Relaxed structures from a DFT study of Ti(N(CH3)2)3Cp adsorbed on Si-terminated C54-TiSi2(111) precovered with 7.7 CH3 per nm²

They can include metastable forms and reference structures, such as a clean host or a free molecule. Learned potentials proposed many of the starting structures, and made any amorphous part.

A slab (C25H65N3Si64Ti33), relaxed in rev-vdW-DF2 with the first 40 atoms held:
190
Lattice="13.9682 0 0 -5.9337 13.0041 0 0 0 30" pbc="T T F"
Si 10.981 0.555 6
Si 1.509 2.181 6
Si 6.006 3.806 6
Si 10.502 5.432 6
Si 1.03 7.057 6
Si 5.526 8.683 6
Si -3.946 10.308 6
Si 0.551 11.934 6
Si 8.08 1.548 6.934
Si -1.392 3.174 6.934
Si 3.104 4.799 6.934
Si 7.601 6.425 6.934
Si -1.871 8.05 6.934
Si 2.625 9.676 6.934
Si 7.122 11.301 6.934
Si -2.35 12.927 6.934
Ti 13.449 0.798 7.256
Ti 3.977 2.423 7.256
Ti 8.473 4.049 7.256
Ti -0.999 5.674 7.256
Ti 3.498 7.3 7.256
Ti 7.994 8.925 7.256
Ti -1.478 10.551 7.256
Ti 3.019 12.176 7.256
Ti 6.051 0.165 8.19
Ti 10.548 1.791 8.19
Ti 1.076 3.416 8.19
Ti 5.572 5.042 8.19
Ti 10.068 6.667 8.19
Ti 0.597 8.293 8.19
Ti 5.093 9.918 8.19
Ti -4.379 11.544 8.19
Si 1.948 1.04 8.512
Si 6.445 2.666 8.512
Si 10.941 4.291 8.512
Si 1.469 5.917 8.512
Si 5.965 7.542 8.512
Si -3.506 9.168 8.512
Si 0.99 10.793 8.512
Si 5.486 12.419 8.512
Si 8.016 5.339 9.438
Si -1.929 11.839 9.436
Si 8.492 0.455 9.45
Si 12.989 2.099 9.484
Si 3.511 3.698 9.49
Si -1.462 6.952 9.457
Si 3.042 8.595 9.484
Si 7.529 10.206 9.492
Si 4.345 1.271 9.712
Si 8.843 2.932 9.697
Si 8.367 7.776 9.722
Si -1.101 9.424 9.694
Si -0.622 4.529 9.778
Si 3.854 6.158 9.765
Si 3.389 11.03 9.77
Si 7.869 12.666 9.767
Si 1.45 2.232 10.476
Si 5.919 3.913 10.542
Si 5.478 8.746 10.469
Si -4.022 10.409 10.521
Si 10.922 0.667 10.567
Si 0.974 7.16 10.572
Si 10.454 5.529 10.674
Si 0.513 12.031 10.664
Ti 6.784 1.566 11.063
Ti 6.339 6.374 11.111
Ti -3.161 8.074 11.085
Ti -3.608 12.862 11.111
Ti 1.765 4.738 11.242
Ti 1.441 9.621 11.246
Ti 5.778 11.251 11.228
Ti 11.393 3.124 11.26
Ti -1.58 10.645 11.838
Ti 13.372 0.903 11.939
Ti 3.997 2.478 11.879
Ti 8.334 4.144 11.86
Ti -1.129 5.78 11.901
Ti 3.433 7.378 11.943
Ti 8.025 8.993 11.892
Ti 2.895 12.283 11.893
Si 9.265 1.773 12.105
Si -0.676 8.27 12.112
Si 4.785 0.066 12.196
Si 8.797 6.573 12.214
Si 4.258 5 12.445
Si 8.232 11.534 12.424
Si 1.569 2.258 12.777
Si 5.599 8.723 12.773
Si 3.543 9.935 12.944
Si -0.482 3.447 12.986
Si -3.803 10.044 13.02
Si 11.017 0.354 13.08
Si 6.154 3.443 13.082
Si 1.071 6.841 13.088
Si 10.436 4.724 13.375
Si 0.491 11.211 13.372
H -1.456 6.358 13.907
H 2.585 12.814 13.909
H 6.965 0.651 14.043
H 3.854 2.163 14.035
H 7.889 8.725 14.042
H 13.696 0.537 14.108
C 4.162 5.965 14.149
H 3.76 7.012 14.121
H -3.028 7.156 14.092
C 8.147 12.488 14.131
C -2.531 6.182 14.172
C 1.5 12.671 14.151
C 2.76 2.183 14.285
C 6.791 8.774 14.282
H 5.171 6.043 14.579
H -4.82 12.546 14.58
H 2.591 1.252 14.848
H 9.305 2.941 14.79
H 3.498 5.421 14.839
H -0.652 9.453 14.816
H 7.47 11.95 14.81
H 2.612 3.056 14.937
C -0.449 3.518 14.929
H 6.622 7.896 14.924
H 6.645 9.693 14.869
C 3.571 10.021 14.883
C -3.617 10.09 14.944
C 11.012 0.288 15.013
C 6.167 3.159 15
C 10.02 3.753 14.981
C 1.075 6.794 15.02
C 0.057 10.273 14.993
H 5.843 2.133 15.239
H -2.466 5.906 15.238
H 4.608 10.101 15.238
H 1.539 12.419 15.225
H 0.583 3.625 15.294
H -1.023 4.358 15.339
H 3.144 9.105 15.32
H -3.026 9.221 15.273
H 3.022 10.88 15.29
H -3.08 10.999 15.258
H 5.249 12.257 15.345
H 10.034 0.613 15.399
H -0.852 2.587 15.357
H 7.17 3.312 15.423
H 10.921 3.314 15.433
H 1.27 5.768 15.365
H 0.092 7.101 15.409
H 9.372 10.058 15.448
H 11.789 0.925 15.459
H 5.472 3.854 15.494
H 1.838 7.455 15.455
H 0.953 9.854 15.475
H 9.577 4.455 15.706
H 7.288 5.845 15.739
H -0.404 10.991 15.693
H 9.095 7.327 15.809
C 7.183 5.883 16.845
C 9.046 7.332 16.919
H 4.619 7.417 16.868
H 6.129 5.716 17.097
H 7.671 11.892 17.131
H 7.761 5.018 17.236
H 9.715 6.518 17.275
H 9.459 8.285 17.269
N 7.682 7.131 17.38
H 4.554 10.016 17.486
H 6.091 11.332 17.728
H -4.263 10.803 17.804
C 4.755 7.835 17.864
C 7.145 11.448 18.002
C 4.739 9.209 18.188
N 7.753 10.189 18.395
Ti 6.997 8.403 18.682
C 9.159 10.439 18.698
H 7.207 12.199 18.818
H 5.114 6.028 19.145
C 5.012 7.108 19.055
H -4.313 9.532 19.064
H 8.636 5.933 19.471
H -4.708 11.224 19.476
C 4.985 9.341 19.581
C 5.144 8.039 20.119
H 5.055 10.276 20.132
N 8.122 7.852 20.163
C 8.638 6.52 20.398
H 9.676 6.559 20.787
H 8.037 5.97 21.155
H 5.351 7.795 21.157
H 7.764 9.66 21.19
C 8.159 8.65 21.374
H 9.197 8.754 21.748
H 7.567 8.192 22.195

A slab (C25H65N3Si64Ti33), relaxed in rev-vdW-DF2 with the first 40 atoms held:
190
Lattice="13.9682 0 0 -5.9337 13.0041 0 0 0 30" pbc="T T F"
Si 10.981 0.555 6
Si 1.509 2.181 6
Si 6.006 3.806 6
Si 10.502 5.432 6
Si 1.03 7.057 6
Si 5.526 8.683 6
Si -3.946 10.308 6
Si 0.551 11.934 6
Si 8.08 1.548 6.934
Si -1.392 3.174 6.934
Si 3.104 4.799 6.934
Si 7.601 6.425 6.934
Si -1.871 8.05 6.934
Si 2.625 9.676 6.934
Si 7.122 11.301 6.934
Si -2.35 12.927 6.934
Ti 13.449 0.798 7.256
Ti 3.977 2.423 7.256
Ti 8.473 4.049 7.256
Ti -0.999 5.674 7.256
Ti 3.498 7.3 7.256
Ti 7.994 8.925 7.256
Ti -1.478 10.551 7.256
Ti 3.019 12.176 7.256
Ti 6.051 0.165 8.19
Ti 10.548 1.791 8.19
Ti 1.076 3.416 8.19
Ti 5.572 5.042 8.19
Ti 10.068 6.667 8.19
Ti 0.597 8.293 8.19
Ti 5.093 9.918 8.19
Ti -4.379 11.544 8.19
Si 1.948 1.04 8.512
Si 6.445 2.666 8.512
Si 10.941 4.291 8.512
Si 1.469 5.917 8.512
Si 5.965 7.542 8.512
Si -3.506 9.168 8.512
Si 0.99 10.793 8.512
Si 5.486 12.419 8.512
Si 8.021 5.338 9.436
Si -1.933 11.841 9.439
Si 8.49 0.451 9.456
Si 12.994 2.095 9.485
Si 3.511 3.704 9.492
Si -1.461 6.954 9.453
Si 3.039 8.599 9.481
Si 7.527 10.203 9.492
Si 4.348 1.274 9.722
Si 8.85 2.924 9.692
Si 8.362 7.773 9.713
Si -1.105 9.43 9.698
Si -0.627 4.529 9.774
Si 3.851 6.163 9.768
Si 3.394 11.03 9.775
Si 7.872 12.662 9.768
Si 1.462 2.239 10.473
Si 5.926 3.907 10.519
Si 5.466 8.733 10.476
Si -4.028 10.412 10.532
Si 10.927 0.661 10.57
Si 0.969 7.169 10.572
Si 10.461 5.53 10.665
Si 0.503 12.036 10.668
Ti 6.789 1.574 11.085
Ti 6.34 6.359 11.111
Ti -3.166 8.069 11.071
Ti -3.613 12.868 11.114
Ti 1.761 4.747 11.226
Ti 1.442 9.63 11.243
Ti 5.779 11.242 11.241
Ti 11.398 3.122 11.253
Ti 8.373 4.145 11.836
Ti 13.377 0.884 11.946
Ti 4.007 2.491 11.895
Ti -1.133 5.78 11.899
Ti 3.411 7.404 11.942
Ti 8.014 8.981 11.88
Ti -1.599 10.643 11.855
Ti 2.886 12.285 11.898
Si 9.277 1.773 12.105
Si -0.676 8.27 12.117
Si 4.773 0.071 12.209
Si 8.797 6.569 12.194
Si 4.21 5.034 12.432
Si 8.255 11.512 12.451
Si 1.571 2.243 12.773
Si 5.577 8.773 12.774
Si -0.484 3.437 12.979
Si 6.146 3.551 13.015
Si 3.523 9.951 12.99
Si 11.018 0.338 13.088
Si 1.062 6.81 13.088
Si -3.806 9.98 13.053
Si 10.441 4.705 13.378
Si 0.509 11.227 13.35
H -1.494 6.417 13.882
H 2.571 12.9 13.864
H 3.87 2.202 14.034
H 7.859 8.628 14.028
H 13.711 0.512 14.131
H 6.919 0.662 14.062
C 4.142 5.99 14.14
H 3.747 7.039 14.116
H -3.092 7.126 14.133
C 1.499 12.699 14.129
C -2.548 6.175 14.176
C 8.179 12.47 14.158
C 2.771 2.258 14.269
C 6.768 8.688 14.282
H 5.149 6.06 14.57
H -4.782 12.55 14.592
H 9.321 2.925 14.816
H 3.481 5.449 14.835
H -0.795 9.666 14.84
H 2.598 1.368 14.892
H 2.63 3.17 14.867
C -0.469 3.488 14.922
C 6.377 3.636 14.936
H 6.574 7.769 14.856
H 6.641 9.574 14.923
C 3.548 10.01 14.936
C 0.18 10.17 14.923
H 7.518 11.927 14.851
C 11.008 0.282 15.021
C 10.003 3.767 14.999
C 1.063 6.706 15.02
H 0.941 9.382 15.009
C -3.73 9.839 14.98
H 6.876 4.574 15.22
H -2.44 5.878 15.233
H 1.585 12.412 15.189
H -0.968 2.593 15.325
H 7.024 2.805 15.259
H 0.559 3.486 15.311
H -0.97 4.373 15.333
H 1.222 5.661 15.325
H -2.958 9.108 15.266
H 4.572 10.178 15.299
H 10.024 0.594 15.406
H 0.089 7.032 15.417
H 3.203 9.053 15.36
H 9.279 9.52 15.42
H -3.456 10.808 15.418
H 2.921 10.808 15.354
H 5.258 12.256 15.36
H 11.773 0.933 15.464
H 10.901 3.382 15.502
H 5.415 3.562 15.465
H 1.848 7.322 15.482
H 9.506 4.479 15.681
H 0.191 10.772 15.847
H -1.688 11.945 15.846
H 5.812 1.096 16.167
C -1.886 12.778 16.515
C 4.877 0.907 16.686
H 1.475 12.736 17.205
H -1.398 9.245 17.311
C -3.006 12.922 17.375
H -3.831 12.222 17.489
C 4.27 1.759 17.648
H 7.982 1.345 17.727
H -2.687 10.332 17.905
H 4.677 2.703 18.007
H 0.87 9.528 18.05
C 7.749 0.314 18.072
C 3.067 1.147 18.07
C -1.745 9.842 18.179
H 2.769 12.867 18.413
N -0.74 10.802 18.601
H 2.374 1.534 18.812
Ti -0.989 12.714 18.795
C 0.495 10.102 18.923
H -1.966 9.123 18.995
N 6.759 0.29 19.132
H 1.27 10.806 19.245
H 0.331 9.368 19.739
H 7.555 1.951 20.197
C 7.286 0.884 20.345
H 4.04 1.952 20.57
N -1.704 12.849 20.587
H 8.211 0.365 20.67
H -1.603 10.791 21.023
H 6.552 0.819 21.157
C 3.792 1.085 21.197
H 2.698 1.092 21.385
C -1.943 11.728 21.479
H -3.021 11.629 21.726
H 4.287 1.235 22.178
H -1.407 11.865 22.44

A slab (C25H65N3Si64Ti33), relaxed in rev-vdW-DF2 with the first 40 atoms held:
190
Lattice="13.9682 0 0 -5.9337 13.0041 0 0 0 30" pbc="T T F"
Si 10.981 0.555 6
Si 1.509 2.181 6
Si 6.006 3.806 6
Si 10.502 5.432 6
Si 1.03 7.057 6
Si 5.526 8.683 6
Si -3.946 10.308 6
Si 0.551 11.934 6
Si 8.08 1.548 6.934
Si -1.392 3.174 6.934
Si 3.104 4.799 6.934
Si 7.601 6.425 6.934
Si -1.871 8.05 6.934
Si 2.625 9.676 6.934
Si 7.122 11.301 6.934
Si -2.35 12.927 6.934
Ti 13.449 0.798 7.256
Ti 3.977 2.423 7.256
Ti 8.473 4.049 7.256
Ti -0.999 5.674 7.256
Ti 3.498 7.3 7.256
Ti 7.994 8.925 7.256
Ti -1.478 10.551 7.256
Ti 3.019 12.176 7.256
Ti 6.051 0.165 8.19
Ti 10.548 1.791 8.19
Ti 1.076 3.416 8.19
Ti 5.572 5.042 8.19
Ti 10.068 6.667 8.19
Ti 0.597 8.293 8.19
Ti 5.093 9.918 8.19
Ti -4.379 11.544 8.19
Si 1.948 1.04 8.512
Si 6.445 2.666 8.512
Si 10.941 4.291 8.512
Si 1.469 5.917 8.512
Si 5.965 7.542 8.512
Si -3.506 9.168 8.512
Si 0.99 10.793 8.512
Si 5.486 12.419 8.512
Si 8.02 5.338 9.436
Si -1.934 11.841 9.437
Si 8.49 0.451 9.457
Si 12.993 2.095 9.486
Si 3.511 3.703 9.492
Si -1.46 6.955 9.452
Si 3.04 8.599 9.482
Si 7.529 10.202 9.49
Si 4.35 1.274 9.722
Si 8.849 2.923 9.693
Si 8.363 7.774 9.712
Si -1.108 9.433 9.698
Si -0.626 4.528 9.774
Si 3.852 6.163 9.768
Si 3.396 11.029 9.777
Si 7.872 12.662 9.766
Si 1.458 2.239 10.472
Si 5.927 3.907 10.52
Si 5.469 8.735 10.474
Si -4.03 10.415 10.542
Si 10.927 0.661 10.569
Si 0.973 7.167 10.569
Si 10.462 5.529 10.665
Si 0.505 12.034 10.671
Ti 6.789 1.573 11.085
Ti 6.341 6.36 11.113
Ti -3.167 8.067 11.066
Ti -3.608 12.872 11.11
Ti 1.761 4.746 11.229
Ti 1.442 9.627 11.246
Ti 5.784 11.243 11.241
Ti 11.396 3.121 11.256
Ti 8.368 4.145 11.838
Ti 13.385 0.882 11.943
Ti 4.007 2.489 11.893
Ti -1.129 5.778 11.899
Ti 3.414 7.401 11.941
Ti 8.012 8.982 11.878
Ti -1.614 10.642 11.863
Ti 2.895 12.283 11.9
Si 9.275 1.772 12.108
Si -0.678 8.268 12.104
Si 4.784 0.07 12.215
Si 8.8 6.57 12.195
Si 4.211 5.03 12.435
Si 8.276 11.505 12.448
Si 1.573 2.248 12.772
Si 5.581 8.757 12.774
Si -0.483 3.436 12.979
Si 6.146 3.547 13.021
Si 3.532 9.948 12.986
Si 11.027 0.347 13.083
Si 1.063 6.828 13.086
Si -3.799 9.945 13.08
Si 0.509 11.242 13.345
Si 10.435 4.718 13.379
H -1.464 6.37 13.897
H 2.611 12.827 13.91
H 3.866 2.194 14.036
H 7.862 8.665 14.027
H 13.721 0.518 14.118
H 6.991 0.667 14.059
C 4.136 5.983 14.144
H 3.744 7.033 14.118
H -3.038 7.149 14.104
C 8.185 12.474 14.149
C -2.533 6.178 14.171
C 1.525 12.683 14.153
C 2.768 2.243 14.274
C 6.771 8.69 14.282
H 5.141 6.051 14.58
H -4.777 12.553 14.587
H 9.283 2.958 14.814
H 3.469 5.444 14.834
H 6.602 7.761 14.849
H -0.732 9.554 14.75
H 7.518 11.935 14.84
H 2.597 1.343 14.885
H 2.625 3.146 14.885
C -0.469 3.496 14.921
C 6.333 3.58 14.946
H 6.626 9.566 14.93
C 3.568 10.008 14.932
C 0.152 10.189 14.907
C 11.021 0.301 15.016
C 9.986 3.781 14.998
C 1.059 6.745 15.019
C -3.775 9.675 15.001
H 0.998 9.517 15.108
H -2.455 5.897 15.236
H 1.568 12.405 15.22
H -0.945 2.591 15.331
H 6.97 2.738 15.255
H 0.56 3.524 15.308
H -0.992 4.37 15.329
H 6.829 4.507 15.274
H 1.206 5.703 15.341
H 9.622 8.778 15.291
H 4.593 10.192 15.287
H 10.049 0.648 15.396
H 0.087 7.086 15.409
H 3.244 9.045 15.359
H -2.744 9.55 15.362
H 2.933 10.796 15.358
H 5.237 12.271 15.362
H 11.808 0.93 15.455
H 10.88 3.368 15.49
H 5.36 3.493 15.454
H 1.848 7.361 15.473
H -4.218 10.542 15.515
H 9.513 4.499 15.69
H 5.503 0.706 15.805
H -0.006 10.824 15.794
H -2.142 11.674 16.049
C 4.748 0.611 16.581
C -2.104 12.545 16.697
H 7.194 1.297 16.918
H -1.291 9.044 17.238
H 8.718 0.561 17.472
C 4.48 1.54 17.625
H 1.046 9.314 17.671
C 7.787 1.065 17.807
H 5.025 2.462 17.816
C -2.929 12.796 17.82
H -2.489 10.101 18.045
C -1.506 9.627 18.157
H -3.721 12.152 18.198
H 8.1 2.024 18.272
C 3.403 1.033 18.389
N -0.464 10.601 18.421
C 0.818 9.929 18.565
N 7.054 0.236 18.746
H 1.631 10.652 18.698
Ti -0.686 12.506 18.702
H -1.581 8.893 18.987
H 2.967 1.496 19.271
H 0.812 9.241 19.436
H 2.905 12.493 19.625
C 1.962 13.003 19.914
H 8.188 0.955 20.395
N -1.061 12.472 20.602
H 5.138 1.559 20.733
H 1.447 12.38 20.654
H -1.336 10.405 20.866
C 4.794 0.711 21.344
C -1.437 11.343 21.425
H 3.762 0.93 21.69
H -2.485 11.423 21.784
H 5.436 0.671 22.248
H -0.797 11.279 22.33
